Calculations on a W-for-Sn substitution in rutile stannic oxide (charge +1, spin 1/2, about D2h symmetry, nucleus: W with 6 O at 1.95 to 1.99 Å, part of the defect and with the most spin) with DD-PBE0 on HSE06 geometries (remark: transition-metal guests' couplings missed their lab check; sensitive to the k-mesh; much of the isotropic part may be the PAW potential's error; the PAW potential made test molecules' isotropic parts too large; the orbital term is left out, and may be large; the isotropic part lacks core polarization) yield an isotropic hyperfine parameter a for ¹⁸³W of -126 MHz.
With PBEsol on HSE06 geometries, we obtain for W on Hf's site next to Y on Hf's site in HfZrO4 (space group Pc) (polar orthorhombic phase, Hf and Zr in alternate (001) planes, charge 0, spin 1/2, about C1 symmetry, nucleus: W with 7 O at 1.89 to 2.25 Å, part of the defect and with the most spin) (remark: transition-metal guests' couplings missed their lab check; much of the isotropic part may be the PAW potential's error; the PAW potential made test molecules' isotropic parts too large; the orbital term is left out, and may be large; the isotropic part lacks core polarization) an isotropic hyperfine parameter a for ¹⁸³W of -108 MHz.